Simulation summary

intermetallic La$_3$IrPd$_2$ (Cmmm, orthorhombic)
functional: r²SCAN
ΔE$_f$: -0.77 eV per atom

ScMgON (P4/mmm, tetragonal)
functional: r²SCAN
electron effective mass m$_n$* (density of states): 0.59 m₀
effective density of states for electrons at T = 300 K: 1.1e+19 cm^-3
energy of the next conduction band above the lowest one: 2.34 eV
m$_h$: 0.38 m₀
density of states effective mass of holes: 1.1 m₀
effective density of states in the valence band at 300 K: 2.9e+19 cm^-3

Sr2GeN2 (Cmce)
functional: r²SCAN
nearest-neighbour Ge–N distance: 1.85 angstrom
nearest-neighbour Sr–N distance: 2.55 angstrom

Tl$_2$MnUTe$_4$ (thallium manganese uranium telluride) (P2/m, monoclinic)
functional: r2SCAN+rVV10
tellurium 5p density of states at the Fermi energy per eV per tellurium atom: 0.095

EuLi$_{4}$N$_{2}$ (I4$_{1}$/amd)
functional: r²SCAN
ε$_2$ at 3 eV excluding the intraband (Drude) term: 3.5
ε$_2$ at 5 eV excluding the intraband (Drude) term: 4.4

intermetallic MnPtCu$_2$ (I4/mmm, tetragonal)
functional: r²SCAN
magnitude of the spin contribution to the manganese magnetic moment in the presence of SOC: 3.96 Bohr magnetons
magnitude of the spin contribution to the platinum magnetic moment in the presence of SOC: 0.18 Bohr magnetons
total spin moment (SOC included): 4.31 μB per formula unit

Y2Cu3ZnAl4 (P-4m2)
functional: r²SCAN
width of the hyperbolic frequency range: 0.00 eV
interband ε$_2$ averaged over 800–2500 nm: 29

Ta$_2$NbSb (tantalum niobium antimonide) (Ama2, orthorhombic)
functional: r²SCAN
nearest-neighbour Ta–Nb distance: 2.63 angstrom
shortest Ta–Ta distance: 2.64 angstrom
nearest-neighbour Nb–Sb distance: 2.94 angstrom

CeDyS3 (Pnma)
functional: r2SCAN shifted to the HSE06 gap
remark: 4f levels left out
calculated absorption onset energy minus bandgap: 0.08 eV
direct absorption onset at α = 10 μm⁻¹: 3.57 eV
direct-transition absorption coefficient α(589 nm): 8.1 per μm
maximum theoretical PV efficiency for a 0.5-micrometer-thick absorber (direct absorption only): 28.2 %

PaOBrCl (R3m, rhombohedral)
functional: r2SCAN+rVV10
4p-projected electron count per Br site in the occupied bands: 5.2
mean energy of the filled bromine 4p states measured from the Fermi level: -4.06 eV
3p-projected electron count per Cl site in the occupied bands: 5.3
mean energy of the filled chlorine 3p states measured from the Fermi level: -4.72 eV

BaFe$_2$H$_6$ (barium iron hydride) (P6/mmm, hexagonal)
functional: r²SCAN
L* (CIELAB colour): 56
CIELAB a*: -2
CIE 1976 b* coordinate: 4
C* value in CIELAB color space: 5

Mg5Zn2 (C2/c)
functional: r²SCAN
remark: elastically unstable
C44: 19.3 GPa
C55: 27.3 GPa
C66: 6.4 GPa
C15: 5.0 GPa
C25: -3.4 GPa
C35: 2.0 GPa

K$_3$LuV$_2$O$_8$ (potassium lutetium vanadium oxide) (P2$_1$/m, monoclinic)
functional: HSE06
calculated smallest direct band-gap energy E$_g$,dir: 5.17 eV
calculated band gap in the presence of spin-orbit coupling: 5.10 eV

MoCa$_2$O$_4$F (C2/m, monoclinic)
functional: r2SCAN+U shifted to the HSE06 gap
n(589 nm) at 23° from the a axis: 2.02
refractive index at 589 nm for light polarized along b: 2.23
refractive index at 49° from [001] at a wavelength of 589 nm: 2.41

intermetallic RuCuZn$_4$ (Cmmm, orthorhombic)
functional: r²SCAN
intraband plasma frequency: 4.66 eV
rms Fermi velocity ⟨v_F²⟩^(1/2): 6.22 ×10⁵ m/s
ρ$_{0λ}$ product: 15.3 ×10⁻¹⁶ Ω m²
minimum unscreened plasma frequency: 3.75 eV
max. plasma freq.: 5.91 eV
figure of merit ρλ along the optimal transport axis: 10.2 ×10⁻¹⁶ Ω m²

intermetallic Ti$_2$Pd$_9$Ag (P4/mmm, tetragonal)
functional: r²SCAN
ΔE$_f$: -0.48 eV per atom